compound  symmetry  system  functional  remark  result
Sn₃SrS₄  R3̄m  -  mTASK  -  CBM effective mass 0.31 m₀
HfSc₂MgN₄  P2/m  -  r²SCAN  -  mean atomic volume 11.2 Å^3/atom
Y₄Te₃Se₃S  C2  -  DD-RSH-CAM  -  computed energy gap 2.34 eV
TiP₂O₆F₂  P3̄m1  -0.75% biaxial strain in the (0001) plane  SevenNet-l3i5+D3(BJ) (machine-learned potential)  without LO-TO splitting  highest phonon wavenumber at q = 0 (without LO–TO splitting) 1136 1/cm